Q: What does HSE06 give for the neutral B_i defect in AgBa3Sr3Zn2 (space group P31m) (27-atom cell)?
A: The density of states within about 0.4 eV of the Fermi level is 0.906 states/eV per atom.

Q: What does r²SCAN give for AgSbH4F2 (space group I4/mmm)?
A: The density of states within about 0.4 eV of the Fermi level is 0.076 states/eV per atom.

Q: What does r²SCAN give for Co2Fe9Pt (space group P4/mmm)?
A: The density of states within about 0.4 eV of the Fermi level is 0.437 states/eV per atom, the spin polarisation near the Fermi level is -40.99 % and the largest spin moment on one atom is 3.029 μB.

Task: estimate the r²SCAN result for the Zr_Hf defect (site 1 of 2) in AsC2Hf4Sb (space group P-6m2) (1 in 16).
Answer: density of states within about 0.4 eV of the Fermi level 0.416 states/eV per atom

Q: What does HSE06+D3(BJ) give for ordered Hf0.5Zr0.5S1.25Te0.75 (space group Pm)?
A: The density of states within about 0.4 eV of the Fermi level is 0.107 states/eV per atom.

Q: What does optB88-vdW give for the neutral W_V defect (site 2 of 6) in ordered V7W0.5Mo0.5 (space group Cmmm) (32-atom cell)?
A: The density of states within about 0.4 eV of the Fermi level is 1.426 states/eV per atom.

Q: What does r²SCAN give for AuSbSe3Sr (space group P2_1/m)?
A: The density of states within about 0.4 eV of the Fermi level is 0.083 states/eV per atom.

Q: What does r²SCAN+D3(BJ) give for the neutral La_i defect in La2ScTe6Y3 (space group P-1) (36-atom cell)?
A: The density of states within about 0.4 eV of the Fermi level is 0.663 states/eV per atom.

Q: What does PBEsol give for the neutral Va_Cu defect in AuCu2Sn3 (space group R-3c) (24-atom cell)?
A: The density of states within about 0.4 eV of the Fermi level is 0.354 states/eV per atom.

Q: What does r²SCAN give for the neutral Pt_Cu defect in Cu2Pt2Y (space group I4/mmm) (25-atom cell)?
A: The density of states within about 0.4 eV of the Fermi level is 0.311 states/eV per atom.

Task: estimate the r²SCAN+SOC result for the W_Ti defect in C5Mo2Si2Ti (space group R3m) (1 in 4).
Answer: density of states within about 0.4 eV of the Fermi level 0.342 states/eV per atom

Task: estimate the HSE06 result for ordered Y2Ge0.5Sn0.5Se (space group I-4m2).
Answer: density of states within about 0.4 eV of the Fermi level 0.128 states/eV per atom